Relaxed structures from a DFT study of interstitial O near the interface of amorphous La2O3 on amorphous SiO2

They can include metastable forms and reference structures, such as a clean host or a free molecule. Learned potentials proposed many of the starting structures, and made any amorphous part.

A periodic cell (La36O125Si35), relaxed in r2SCAN:
196
Lattice="11 0 0 0 11 0 0 0 26.0342" pbc="T T T"
La 4.915 10.453 0.045
Si 1.355 3.893 0.076
O 5.713 8.1 0.246
O 0.939 8.212 0.337
La 1.354 0.858 0.477
O 7.417 10.849 0.552
O 9.982 0.435 0.796
La 8.724 2.985 0.752
O 2.736 3.349 0.816
O 0.122 3.3 0.947
La 10.327 6.457 0.889
O 3.036 10.434 1.089
La 2.808 7.05 1.372
O 6.074 3.277 1.527
O 8.793 4.99 2.148
La 7.28 8.995 2.425
O 5.404 10.57 2.415
O 0.909 6.107 2.57
O 9.549 8.313 2.567
O 8.622 2.049 2.836
La 6.492 5.329 2.782
O 1.329 0.887 2.932
O 4.123 5.756 2.912
La 10.081 0.037 3.279
La 2.786 3.843 3.288
La 6.374 1.551 3.404
O 2.709 8.307 3.389
La 3.197 10.611 3.474
O 6.435 7.498 3.974
O 4.019 2.153 4.106
La 9.729 3.93 4.14
La 0.247 7.599 4.22
O 7.94 10.3 4.297
O 6.972 4.052 4.535
O 1.07 3.699 4.822
La 4.056 7.166 4.947
O 10.2 1.691 5.003
O 0.282 9.848 4.987
O 3.645 4.951 5.627
O 10.052 5.786 5.588
O 6.347 1.435 5.723
La 1.353 1.511 5.698
La 7.525 8.51 6.011
O 3.014 10.672 6.038
O 1.839 7.371 6.101
La 5.375 3.467 6.206
La 8.506 1.01 6.388
La 1.486 5.12 6.736
O 5.355 8.166 6.758
La 1.343 9.432 7.137
O 7.445 10.296 7.49
O 8.759 3.039 7.604
O 1.64 2.765 7.652
La 8.828 5.561 7.745
La 4.957 10.491 7.718
O 10.621 0.26 7.848
O 8.928 7.894 7.805
O 6.309 4.959 8.014
O 5.076 2.019 8.333
O 10.929 5.096 8.518
O 2.987 9.607 8.715
La 4.996 6.84 8.941
O 2.907 5.466 9.02
La 10.645 2.556 9.065
La 9.167 9.83 9.217
La 7.073 2.972 9.313
La 3.224 2.987 9.387
O 5.762 9.014 9.556
O 8.846 1.347 10.082
O 8.569 4.619 10.129
La 0.988 5.878 10.413
O 0.087 8.922 10.542
O 1.087 3.619 10.71
O 2.482 1.235 10.806
La 2.448 9.875 10.924
O 6.15 6.492 11.144
O 3.798 7.772 11.13
O 8.425 9.842 11.509
O 6.503 2.428 11.61
O 4.125 3.793 11.576
O 2.5 7.396 11.723
La 6.271 8.842 11.705
La 8.001 5.358 12.154
La 8.489 1.143 12.297
O 4.684 10.544 12.385
Si 5.353 3.171 12.463
La 1.96 2.572 12.585
O 10.622 6.25 12.628
La 10.214 8.787 12.713
La 4.238 6.082 12.801
O 10.985 1.49 13.1
O 1.405 9.83 13.177
O 8.785 3.356 13.29
O 5.949 4.429 13.269
O 1.861 4.957 13.26
O 4.568 2.063 13.407
O 8.134 7.601 13.389
Si 4.674 0.449 13.694
Si 0.509 5.619 13.843
O 5.629 7.653 13.958
O 9.492 10.705 14.107
O 3.303 0.22 14.54
Si 10.575 0.818 14.532
O 6.067 0.255 14.557
Si 7.09 7.722 14.632
Si 1.99 10.256 14.601
O 10.634 4.567 14.734
Si 9.389 3.507 14.768
O 0.904 6.864 14.88
O 0.85 0.173 15.346
O 9.909 2.079 15.366
O 3.465 6.359 15.416
O 2.46 8.919 15.404
O 7.321 9.117 15.446
O 8.199 4.059 15.74
O 7.409 6.567 15.731
Si 2.172 7.374 15.737
Si 6.664 10.509 15.885
O 5.587 4.767 16.2
Si 7.184 5.127 16.397
Si 4.178 5.428 16.601
O 7.758 0.427 16.657
O 5.418 10.264 16.894
O 3.058 4.316 16.967
O 2.024 7.32 17.357
O 0.919 2.905 17.749
O 4.427 6.428 17.851
Si 8.237 1.153 18.015
O 7.534 5.162 17.995
O 9.846 1.336 18.126
O 7.511 2.588 18.193
Si 2.336 3.538 18.189
Si 3.275 7.442 18.398
Si 5.141 9.886 18.434
O 3.854 8.928 18.506
O 3.363 2.372 18.623
Si 10.703 2.553 18.767
O 9.703 3.827 18.937
Si 8.081 3.937 18.899
O 6.467 9.149 19.059
O 4.8 0.232 19.271
O 7.811 0.329 19.327
O 1.945 4.532 19.418
Si 3.73 1.314 19.787
O 2.817 6.954 19.844
Si 7.564 9.903 19.997
O 0.328 2.175 20.224
O 9.012 9.198 20.232
O 2.397 0.541 20.279
O 7.545 4.057 20.419
Si 2.494 5.543 20.549
O 4.367 2.187 21.003
Si 1.065 1.01 21.088
O 3.849 4.854 21.098
O 0.305 8.204 21.208
O 0.01 10.8 21.165
Si 10.226 9.404 21.314
O 6.811 10.134 21.403
O 1.476 5.936 21.759
Si 4.364 3.546 21.876
Si 7.413 3.81 22
O 2.843 8.104 22.247
Si 1.318 7.492 22.259
O 5.842 3.844 22.425
O 1.593 1.543 22.526
O 7.995 2.357 22.463
O 8.126 4.999 22.811
O 9.52 9.402 22.757
Si 6.292 10.087 22.896
O 4.737 9.695 23.099
O 3.439 3.35 23.193
Si 3.86 8.368 23.456
O 6.376 0.546 23.591
Si 2.42 2.184 23.772
O 4.904 7.192 23.805
O 0.804 7.782 23.762
O 7.151 9.022 23.755
Si 7.566 1.642 23.867
O 8.975 7.121 24.029
Si 8.735 8.697 23.952
Si 8.302 5.658 24.277
O 8.82 0.844 24.534
O 1.322 2.958 24.706
O 0.966 10.354 24.74
O 3.359 1.326 24.773
O 3.034 8.664 24.834
O 7.011 2.704 24.916
Si 1.33 8.836 24.948
O 6.855 5.928 25.003
O 9.225 4.877 25.294
Si 5.518 6.826 25.293
O 9.18 9.305 25.381
La 4.878 3.507 25.675
O 1.369 5.467 25.911
Si 8.854 10.842 25.86
O 4.523 5.781 26.009

A periodic cell (La36O125Si35), relaxed in r2SCAN:
196
Lattice="11 0 0 0 11 0 0 0 26.0342" pbc="T T T"
La 4.913 10.445 0.044
Si 1.348 3.892 0.068
O 5.709 8.088 0.255
O 0.93 8.204 0.332
La 1.339 0.86 0.466
O 7.413 10.82 0.563
O 9.975 0.429 0.8
La 8.709 2.981 0.758
O 2.724 3.351 0.819
O 0.109 3.292 0.924
La 10.313 6.45 0.89
O 3.027 10.441 1.068
La 2.799 7.032 1.364
O 6.075 3.266 1.539
O 8.771 4.98 2.161
O 5.394 10.555 2.42
La 7.249 8.976 2.453
O 0.888 6.094 2.575
O 9.524 8.311 2.571
O 8.602 2.029 2.834
La 6.471 5.306 2.803
O 1.292 0.888 2.923
O 4.112 5.749 2.898
La 10.051 0.021 3.274
La 2.761 3.831 3.298
La 6.356 1.53 3.43
O 2.694 8.287 3.377
La 3.165 10.601 3.456
O 6.399 7.484 4.022
O 4.03 2.155 4.089
La 9.689 3.897 4.162
La 0.21 7.57 4.219
O 7.906 10.279 4.338
O 6.959 4.005 4.548
O 1.034 3.649 4.829
La 4.014 7.154 4.945
O 10.139 1.655 5.025
O 0.283 9.842 4.959
O 3.616 4.918 5.561
O 10.017 5.767 5.589
La 1.29 1.488 5.71
O 6.288 1.377 5.774
O 3.034 10.631 5.936
O 1.816 7.35 6.096
La 7.422 8.513 6.062
La 5.34 3.457 6.206
La 8.469 0.962 6.438
La 1.481 5.093 6.751
O 5.27 8.149 6.853
La 1.316 9.437 7.084
O 8.74 3.026 7.595
O 7.373 10.277 7.633
La 4.863 10.578 7.645
O 1.57 2.728 7.666
La 8.809 5.539 7.739
O 10.573 0.183 7.795
O 8.823 7.862 7.796
O 6.295 4.928 8.023
O 5.038 2.011 8.314
O 10.917 5.125 8.554
O 2.796 10.07 8.646
O 2.945 5.35 8.781
La 4.914 6.753 8.966
La 10.615 2.633 9.106
La 9.261 9.761 9.189
La 7.05 2.924 9.302
La 3.192 2.98 9.388
O 5.133 9.088 9.835
O 8.87 1.339 10.078
O 8.544 4.57 10.126
La 0.989 5.991 10.429
O 10.991 8.465 10.463
O 1.107 3.628 10.716
O 3.142 6.965 10.836
O 2.645 1.263 10.933
La 2.902 9.95 10.886
O 6.102 6.568 11.132
O 8.491 9.806 11.451
O 6.528 2.391 11.602
O 4.183 3.803 11.552
La 6.359 8.839 11.72
O 2.806 7.766 12.038
La 8.042 5.351 12.14
La 8.518 1.123 12.28
Si 5.397 3.169 12.445
O 4.877 10.594 12.43
La 1.969 2.588 12.605
O 10.633 6.191 12.643
La 10.325 8.732 12.653
La 4.265 6.043 12.822
O 1.5 9.915 13.048
O 10.968 1.507 13.052
O 6.024 4.428 13.234
O 1.925 4.995 13.243
O 8.814 3.368 13.271
O 4.614 2.105 13.438
O 8.215 7.601 13.383
Si 4.768 0.5 13.737
Si 0.551 5.592 13.847
O 5.707 7.672 13.912
O 9.546 10.661 14.055
O 3.385 0.206 14.531
Si 10.6 0.798 14.479
Si 2.047 10.272 14.506
O 6.147 0.341 14.62
Si 7.157 7.733 14.614
Si 9.427 3.484 14.749
O 10.723 4.487 14.722
O 0.917 6.836 14.891
O 0.909 0.188 15.261
O 9.902 2.034 15.333
O 2.461 8.912 15.307
O 3.501 6.372 15.407
O 7.362 9.134 15.422
O 8.254 4.076 15.723
O 7.453 6.58 15.722
Si 2.199 7.384 15.709
Si 6.72 10.516 15.908
O 5.627 4.788 16.181
Si 7.23 5.136 16.382
Si 4.215 5.442 16.592
O 7.824 0.382 16.717
O 5.452 10.258 16.886
O 3.097 4.325 16.954
O 2.065 7.366 17.329
O 0.952 2.912 17.739
O 4.456 6.441 17.844
O 7.571 5.164 17.982
Si 8.285 1.153 18.051
O 9.893 1.338 18.147
O 7.557 2.592 18.183
Si 2.369 3.548 18.174
Si 3.304 7.46 18.386
Si 5.177 9.9 18.43
O 3.894 8.939 18.515
O 3.394 2.382 18.614
Si 10.745 2.566 18.771
O 9.742 3.838 18.933
Si 8.119 3.943 18.892
O 6.513 9.177 19.045
O 4.832 0.249 19.259
O 7.849 0.367 19.386
O 1.97 4.544 19.398
Si 3.755 1.323 19.778
O 2.832 6.964 19.825
Si 7.59 9.921 20.012
O 0.373 2.194 20.228
O 9.034 9.21 20.236
O 2.424 0.544 20.267
O 7.581 4.057 20.412
Si 2.512 5.554 20.534
O 4.383 2.196 20.997
Si 1.096 1.015 21.084
O 3.864 4.864 21.088
O 0.325 8.216 21.204
O 0.032 10.812 21.164
Si 10.248 9.416 21.318
O 6.81 10.113 21.407
O 1.488 5.941 21.74
Si 4.38 3.556 21.869
Si 7.433 3.812 21.994
O 2.857 8.102 22.245
Si 1.331 7.493 22.253
O 5.861 3.853 22.407
O 1.626 1.538 22.524
O 8.006 2.358 22.468
O 8.142 4.999 22.808
O 9.537 9.407 22.759
Si 6.297 10.085 22.903
O 4.743 9.693 23.117
O 3.458 3.359 23.188
Si 3.866 8.362 23.461
O 6.377 0.549 23.583
Si 2.441 2.193 23.769
O 4.912 7.188 23.807
O 0.812 7.774 23.755
O 7.164 9.027 23.763
Si 7.566 1.643 23.868
O 8.983 7.121 24.023
Si 8.749 8.697 23.95
Si 8.309 5.659 24.274
O 8.81 0.837 24.544
O 1.333 2.965 24.692
O 0.971 10.346 24.733
O 3.374 1.339 24.776
O 3.035 8.65 24.838
O 7.005 2.703 24.916
Si 1.33 8.828 24.947
O 6.863 5.93 25.002
O 9.226 4.876 25.296
Si 5.523 6.818 25.296
O 9.193 9.299 25.381
La 4.871 3.493 25.69
O 1.357 5.467 25.91
Si 8.848 10.829 25.867
O 4.525 5.769 26.003

A periodic cell (La36O125Si35), relaxed in r2SCAN:
196
Lattice="11 0 0 0 11 0 0 0 26.0342" pbc="T T T"
La 4.92 10.454 0.043
Si 1.36 3.893 0.073
O 5.717 8.1 0.244
O 0.945 8.213 0.334
La 1.359 0.858 0.474
O 7.422 10.848 0.551
O 9.987 0.436 0.794
La 8.73 2.986 0.752
O 2.741 3.349 0.814
O 0.128 3.3 0.944
La 10.332 6.459 0.889
O 3.042 10.434 1.086
La 2.814 7.052 1.37
O 6.077 3.278 1.527
O 8.799 4.99 2.147
La 7.285 8.996 2.424
O 5.408 10.571 2.414
O 0.915 6.107 2.569
O 9.554 8.313 2.566
O 8.626 2.05 2.836
La 6.498 5.331 2.78
O 1.335 0.887 2.93
O 4.13 5.759 2.91
La 10.086 0.038 3.278
La 2.792 3.847 3.285
La 6.379 1.552 3.403
O 2.714 8.308 3.388
La 3.202 10.611 3.472
O 6.439 7.499 3.973
O 4.021 2.156 4.109
La 9.735 3.93 4.139
La 0.253 7.599 4.219
O 7.946 10.299 4.295
O 6.975 4.054 4.534
O 1.076 3.702 4.819
La 4.061 7.168 4.946
O 10.209 1.692 5.002
O 0.287 9.849 4.984
O 3.651 4.953 5.624
O 10.055 5.787 5.586
O 6.354 1.437 5.72
La 1.363 1.514 5.692
La 7.531 8.509 6.01
O 3.02 10.671 6.035
O 1.843 7.372 6.1
La 5.379 3.467 6.204
La 8.513 1.009 6.386
La 1.492 5.121 6.735
O 5.361 8.165 6.758
La 1.347 9.434 7.135
O 7.45 10.295 7.489
O 1.646 2.765 7.649
O 8.765 3.038 7.603
La 8.833 5.561 7.744
La 4.963 10.49 7.718
O 10.625 0.257 7.848
O 8.934 7.893 7.804
O 6.315 4.958 8.012
O 5.081 2.017 8.332
O 10.934 5.096 8.516
O 2.991 9.609 8.714
La 5.002 6.839 8.939
O 2.912 5.465 9.017
La 10.652 2.555 9.062
La 9.172 9.829 9.217
La 7.079 2.971 9.31
La 3.23 2.986 9.385
O 5.766 9.015 9.554
O 8.853 1.347 10.082
O 8.573 4.619 10.127
La 0.993 5.879 10.412
O 0.091 8.92 10.541
O 1.093 3.619 10.707
O 2.486 1.235 10.804
La 2.452 9.874 10.923
O 6.155 6.492 11.142
O 3.803 7.771 11.127
O 8.43 9.842 11.509
O 6.508 2.429 11.608
O 4.13 3.793 11.573
O 2.505 7.397 11.72
La 6.275 8.842 11.703
La 8.005 5.358 12.152
La 8.495 1.143 12.296
O 4.688 10.543 12.385
Si 5.358 3.171 12.461
La 1.965 2.572 12.583
O 10.628 6.25 12.626
La 10.218 8.787 12.713
La 4.242 6.082 12.799
O 10.991 1.491 13.099
O 1.41 9.83 13.176
O 8.791 3.357 13.289
O 5.953 4.43 13.267
O 1.867 4.957 13.258
O 4.572 2.064 13.404
O 8.139 7.598 13.387
Si 4.678 0.45 13.693
Si 0.515 5.62 13.841
O 5.633 7.654 13.955
O 9.497 10.707 14.106
O 3.307 0.222 14.539
Si 10.58 0.819 14.532
O 6.071 0.259 14.556
Si 7.094 7.722 14.63
Si 1.995 10.257 14.601
O 10.64 4.568 14.734
Si 9.395 3.509 14.767
O 0.911 6.865 14.877
O 0.855 0.173 15.346
O 9.914 2.08 15.365
O 3.471 6.36 15.413
O 2.466 8.92 15.404
O 7.327 9.12 15.439
O 8.205 4.063 15.738
O 7.41 6.569 15.732
Si 2.178 7.375 15.736
Si 6.67 10.51 15.882
O 5.592 4.766 16.198
Si 7.189 5.128 16.396
Si 4.183 5.429 16.598
O 7.764 0.425 16.656
O 5.425 10.261 16.891
O 3.062 4.317 16.965
O 2.03 7.32 17.355
O 0.926 2.901 17.748
O 4.434 6.428 17.849
Si 8.243 1.154 18.013
O 7.539 5.163 17.993
O 9.852 1.336 18.124
O 7.517 2.589 18.191
Si 2.341 3.54 18.187
Si 3.281 7.442 18.397
Si 5.147 9.886 18.432
O 3.86 8.928 18.504
O 3.372 2.38 18.627
Si 10.709 2.553 18.765
O 9.71 3.827 18.933
Si 8.087 3.937 18.897
O 6.472 9.15 19.06
O 4.803 0.234 19.265
O 7.817 0.33 19.326
O 1.944 4.536 19.413
Si 3.736 1.316 19.786
O 2.825 6.953 19.843
Si 7.569 9.905 19.997
O 0.331 2.176 20.225
O 9.016 9.198 20.232
O 2.401 0.544 20.274
O 7.552 4.058 20.418
Si 2.498 5.542 20.546
O 4.376 2.181 21.005
Si 1.07 1.01 21.086
O 3.853 4.847 21.089
O 0.31 8.204 21.206
O 0.016 10.799 21.161
Si 10.231 9.404 21.313
O 6.817 10.139 21.403
O 1.483 5.936 21.757
Si 4.369 3.543 21.873
Si 7.418 3.81 21.999
O 2.848 8.105 22.244
Si 1.324 7.492 22.257
O 5.847 3.844 22.423
O 1.598 1.541 22.525
O 8 2.357 22.462
O 8.13 4.998 22.811
O 9.527 9.402 22.757
Si 6.295 10.092 22.895
O 4.741 9.697 23.097
O 3.443 3.351 23.189
Si 3.866 8.369 23.453
O 6.377 0.551 23.591
Si 2.425 2.185 23.77
O 4.911 7.193 23.802
O 0.809 7.781 23.76
O 7.157 9.029 23.756
Si 7.571 1.644 23.866
O 8.973 7.122 24.026
Si 8.74 8.699 23.951
Si 8.305 5.658 24.276
O 8.823 0.842 24.531
O 1.327 2.958 24.703
O 0.972 10.354 24.737
O 3.364 1.327 24.771
O 3.04 8.663 24.831
O 7.018 2.707 24.915
Si 1.335 8.836 24.946
O 6.858 5.924 25.005
O 9.231 4.879 25.293
Si 5.523 6.826 25.291
O 9.186 9.304 25.38
La 4.883 3.508 25.673
O 1.373 5.468 25.909
Si 8.858 10.841 25.858
O 4.525 5.782 26.006

A periodic cell (La36O125Si35, charge +1, net moment 1 μB), relaxed in r2SCAN:
196
Lattice="11 0 0 0 11 0 0 0 26.0342" pbc="T T T"
O 4.582 5.757 0.004
La 4.925 10.417 0.031
Si 1.377 3.882 0.111
O 5.78 8.073 0.261
O 0.971 8.181 0.37
La 1.387 0.845 0.488
O 7.456 10.847 0.618
La 8.762 2.982 0.684
O 10.033 0.408 0.791
O 2.754 3.355 0.871
La 10.332 6.446 0.863
O 0.136 3.304 0.98
O 3.062 10.445 1.097
La 2.815 6.945 1.379
O 6.068 3.206 1.548
O 8.755 5 2.114
La 7.268 8.907 2.394
O 5.428 10.494 2.4
O 0.868 6.009 2.598
O 9.548 8.325 2.584
O 8.7 2.036 2.753
La 6.502 5.216 2.846
O 4.119 5.66 2.931
O 1.393 0.897 3.011
La 6.496 1.448 3.288
La 10.089 10.985 3.263
La 2.834 3.731 3.355
O 2.709 8.234 3.384
La 3.219 10.541 3.494
La 9.829 3.888 4.041
O 6.422 7.438 4.014
O 4.244 2.101 4.243
La 0.22 7.532 4.215
O 7.912 10.366 4.255
O 7.038 3.825 4.559
O 1.112 3.57 4.842
O 10.1 1.659 5.003
La 4.029 7.118 4.954
O 0.239 9.796 4.99
O 5.915 1.104 5.641
O 3.667 4.857 5.576
O 10.078 5.703 5.558
La 1.209 1.401 5.814
O 2.939 10.588 5.948
La 7.397 8.608 6.016
O 1.839 7.316 6.102
La 5.382 3.47 6.221
La 8.449 1.061 6.414
La 1.49 5.052 6.761
O 5.251 8.201 6.82
La 1.251 9.346 7.11
O 8.65 3.054 7.587
O 7.343 10.383 7.568
La 4.78 10.568 7.637
O 10.448 0.274 7.672
O 1.516 2.726 7.72
La 8.808 5.579 7.685
O 8.812 7.925 7.704
O 6.307 4.987 7.987
O 5.065 2.06 8.262
O 10.905 5.169 8.537
O 2.695 10.099 8.645
O 2.95 5.335 8.764
La 4.908 6.768 8.963
La 10.562 2.723 9.155
La 9.213 9.824 9.162
La 7.024 2.986 9.343
La 3.175 2.978 9.398
O 5.09 9.111 9.806
O 8.842 1.372 10.077
O 8.57 4.593 10.115
La 0.991 6.018 10.437
O 10.96 8.54 10.397
O 1.098 3.662 10.715
O 3.14 6.968 10.816
O 2.631 1.283 10.946
La 2.862 9.969 10.894
O 6.096 6.586 11.101
O 8.45 9.828 11.41
O 4.165 3.821 11.55
O 6.502 2.405 11.614
La 6.33 8.859 11.71
O 2.732 7.758 12.002
La 8.032 5.383 12.145
La 8.485 1.139 12.289
O 4.858 10.614 12.426
Si 5.373 3.191 12.454
La 1.954 2.612 12.626
O 10.623 6.227 12.633
La 10.298 8.761 12.618
La 4.239 6.066 12.83
O 10.956 1.514 13.031
O 1.476 9.905 13.041
O 8.798 3.389 13.247
O 6.005 4.458 13.225
O 1.91 5.023 13.224
O 4.591 2.126 13.444
O 8.193 7.629 13.36
Si 4.744 0.516 13.738
Si 0.538 5.618 13.84
O 5.691 7.685 13.889
O 9.524 10.671 14.022
O 3.349 0.223 14.51
Si 10.581 0.805 14.459
Si 2.023 10.273 14.5
O 6.115 0.355 14.629
Si 7.14 7.75 14.601
Si 9.411 3.499 14.73
O 10.713 4.494 14.691
O 0.905 6.845 14.897
O 0.879 0.186 15.246
O 9.878 2.042 15.304
O 2.45 8.92 15.3
O 3.487 6.381 15.41
O 7.338 9.15 15.405
O 8.242 4.094 15.702
O 7.441 6.59 15.698
Si 2.187 7.394 15.718
Si 6.702 10.529 15.913
O 5.617 4.805 16.177
Si 7.221 5.151 16.374
Si 4.206 5.454 16.6
O 7.821 0.389 16.705
O 5.449 10.265 16.904
O 3.092 4.335 16.964
O 2.059 7.385 17.337
O 0.95 2.925 17.748
O 4.447 6.454 17.849
Si 8.286 1.159 18.042
O 7.569 5.17 17.971
O 9.893 1.35 18.137
O 7.554 2.596 18.169
Si 2.371 3.552 18.185
Si 3.297 7.471 18.398
O 3.891 8.948 18.535
Si 5.176 9.906 18.451
O 3.395 2.382 18.614
Si 10.74 2.575 18.776
O 9.733 3.844 18.94
Si 8.11 3.946 18.884
O 6.512 9.182 19.067
O 4.836 0.257 19.281
O 7.858 0.369 19.377
O 1.983 4.538 19.42
Si 3.758 1.335 19.788
O 2.819 6.97 19.834
Si 7.596 9.932 20.02
O 0.364 2.2 20.235
O 2.428 0.562 20.289
O 9.037 9.219 20.264
O 7.559 4.047 20.404
Si 2.51 5.561 20.549
O 4.381 2.217 21.006
Si 1.095 1.03 21.095
O 3.865 4.887 21.122
O 0.33 8.225 21.242
O 0.039 10.822 21.182
Si 10.255 9.428 21.338
O 6.822 10.146 21.42
O 1.483 5.941 21.757
Si 4.382 3.571 21.883
Si 7.432 3.802 21.985
Si 1.335 7.488 22.278
O 2.868 8.082 22.274
O 5.866 3.858 22.428
O 1.617 1.555 22.544
O 7.998 2.342 22.463
O 8.167 4.982 22.793
O 9.553 9.432 22.788
Si 6.304 10.08 22.91
O 4.755 9.676 23.136
O 3.467 3.362 23.213
Si 3.887 8.338 23.479
O 6.379 0.535 23.621
Si 2.447 2.193 23.783
O 4.937 7.168 23.829
O 0.832 7.763 23.792
O 7.173 9.019 23.765
Si 7.57 1.635 23.868
O 9 7.122 24.011
Si 8.757 8.698 23.955
Si 8.342 5.651 24.25
O 8.817 0.844 24.566
O 1.353 2.95 24.743
O 3.386 1.338 24.792
O 1.011 10.329 24.778
O 7.02 2.708 24.912
O 3.07 8.626 24.869
O 6.902 5.902 24.997
Si 1.365 8.808 24.98
O 9.283 4.877 25.263
Si 5.572 6.801 25.306
O 9.183 9.287 25.402
La 4.888 3.483 25.665
O 1.388 5.455 25.927
Si 8.875 10.828 25.883

A periodic cell (La36O125Si35, charge +2), relaxed in r2SCAN:
196
Lattice="11 0 0 0 11 0 0 0 26.0342" pbc="T T T"
La 4.948 10.454 0.001
Si 1.391 3.862 0.067
O 4.603 5.761 0.074
O 5.746 8.098 0.286
O 0.947 8.176 0.341
La 1.366 0.825 0.452
O 7.436 10.823 0.565
La 8.75 2.945 0.743
O 9.992 0.431 0.814
O 2.763 3.311 0.818
La 10.39 6.373 0.833
O 0.144 3.318 0.954
O 3.073 10.424 1.085
La 2.845 7.083 1.362
O 6.066 3.245 1.543
O 8.807 4.979 2.159
La 7.282 9.001 2.44
O 5.436 10.588 2.441
O 0.96 6.104 2.559
La 6.478 5.313 2.715
O 9.579 8.433 2.659
O 8.611 2.013 2.856
O 4.136 5.768 2.947
O 1.312 0.832 2.956
La 2.757 3.887 3.249
La 10.077 0 3.274
La 6.372 1.572 3.403
O 2.733 8.322 3.405
La 3.223 10.608 3.425
O 6.461 7.475 3.99
O 3.969 2.197 4.175
La 9.671 3.916 4.157
La 0.235 7.574 4.19
O 7.945 10.292 4.397
O 6.927 3.975 4.498
O 1.03 3.731 4.788
La 4.086 7.166 4.94
O 10.197 1.67 5.024
O 0.293 9.809 5.097
La 1.371 1.56 5.625
O 10 5.806 5.607
O 3.616 4.984 5.654
O 6.256 1.299 5.823
La 7.557 8.463 6.021
O 1.832 7.403 6.12
O 3.035 10.701 6.065
La 5.323 3.483 6.158
La 8.521 0.956 6.387
La 1.437 5.137 6.72
O 5.428 8.131 6.795
La 1.383 9.443 7.059
La 5.061 10.749 7.389
O 1.604 2.777 7.623
O 8.746 3.023 7.581
O 7.434 10.298 7.631
La 8.801 5.565 7.771
O 10.68 0.211 7.868
O 8.909 7.884 7.876
O 6.191 4.913 8.032
O 5.012 2.002 8.28
O 10.904 5.146 8.565
O 3.374 9.209 8.717
O 2.868 5.412 8.87
La 4.814 6.752 8.868
La 10.644 2.573 9.059
La 9.288 9.819 9.223
La 7.05 2.926 9.264
La 3.195 3.001 9.344
O 4.609 9.382 9.523
O 8.879 1.344 10.076
O 8.478 4.609 10.099
La 1.02 5.939 10.41
O 0.211 8.823 10.566
O 1.093 3.658 10.69
O 2.424 1.217 10.755
O 3.195 7.138 10.939
O 6.085 6.71 11.018
La 2.494 9.924 10.961
O 8.359 9.795 11.443
O 6.464 2.371 11.55
O 4.104 3.779 11.528
La 6.192 8.825 11.832
O 3.664 8.073 11.979
La 8.002 5.393 12.105
La 8.463 1.148 12.272
Si 5.346 3.16 12.397
O 4.736 10.639 12.376
La 1.93 2.606 12.552
O 10.593 6.284 12.61
La 10.188 8.795 12.719
La 4.205 6.014 12.909
O 10.991 1.481 13.044
O 5.987 4.449 13.134
O 1.431 9.797 13.134
O 8.787 3.394 13.225
O 1.859 5.067 13.159
O 4.568 2.124 13.422
O 8.116 7.63 13.365
Si 4.685 0.507 13.713
Si 0.498 5.656 13.817
O 5.66 7.67 13.956
O 9.483 10.709 14.042
O 3.29 0.237 14.5
Si 10.569 0.819 14.483
O 6.064 0.294 14.581
Si 1.995 10.248 14.571
Si 9.389 3.519 14.714
O 10.677 4.536 14.664
Si 7.116 7.74 14.654
O 0.898 6.877 14.87
O 0.833 0.156 15.288
O 9.886 2.077 15.295
O 3.45 6.353 15.417
O 2.46 8.921 15.384
O 7.338 9.153 15.421
O 8.213 4.091 15.685
O 7.45 6.589 15.739
Si 2.167 7.383 15.749
Si 6.666 10.529 15.904
O 5.602 4.809 16.147
Si 7.205 5.139 16.39
Si 4.187 5.429 16.609
O 7.768 0.426 16.675
O 5.418 10.248 16.892
O 3.085 4.3 16.961
O 2.03 7.333 17.361
O 0.935 2.904 17.739
O 4.435 6.433 17.848
Si 8.254 1.148 18.037
O 7.545 5.146 17.982
O 9.862 1.34 18.108
O 7.522 2.582 18.202
Si 2.355 3.525 18.187
Si 3.283 7.444 18.411
Si 5.158 9.88 18.442
O 3.868 8.925 18.519
O 3.382 2.36 18.622
Si 10.721 2.552 18.763
O 9.717 3.823 18.937
Si 8.095 3.93 18.905
O 6.495 9.148 19.046
O 4.826 0.23 19.273
O 7.845 0.322 19.352
O 1.967 4.523 19.41
Si 3.747 1.303 19.788
O 2.829 6.943 19.85
Si 7.588 9.885 20.003
O 0.349 2.164 20.216
O 9.031 9.177 20.244
O 2.414 0.525 20.273
O 7.557 4.056 20.425
Si 2.509 5.527 20.55
O 4.377 2.173 21.01
Si 1.08 0.995 21.077
O 3.864 4.841 21.104
O 0.346 8.199 21.212
O 0.02 10.791 21.168
Si 10.252 9.386 21.316
O 6.817 10.09 21.407
O 1.491 5.914 21.761
Si 4.378 3.533 21.878
Si 7.423 3.804 22.005
Si 1.346 7.468 22.259
O 2.881 8.062 22.274
O 5.854 3.827 22.442
O 1.611 1.522 22.521
O 8.009 2.354 22.479
O 8.127 4.998 22.822
O 9.559 9.367 22.77
Si 6.326 10.042 22.907
O 3.459 3.334 23.206
O 4.775 9.649 23.164
Si 3.888 8.32 23.489
O 6.414 0.504 23.606
Si 2.441 2.156 23.76
O 0.826 7.752 23.766
O 7.191 8.977 23.766
Si 7.587 1.622 23.871
O 4.922 7.141 23.866
Si 8.778 8.667 23.965
O 9.028 7.092 24.088
Si 8.331 5.633 24.289
O 8.846 0.841 24.555
O 1.342 2.916 24.714
O 3.38 1.297 24.768
O 0.987 10.322 24.757
O 7.019 2.667 24.938
O 3.051 8.624 24.864
Si 1.345 8.8 24.949
O 6.904 5.912 25.057
O 9.255 4.82 25.288
Si 5.567 6.809 25.344
O 9.213 9.292 25.394
La 4.894 3.492 25.637
O 1.426 5.439 25.901
Si 8.873 10.823 25.866
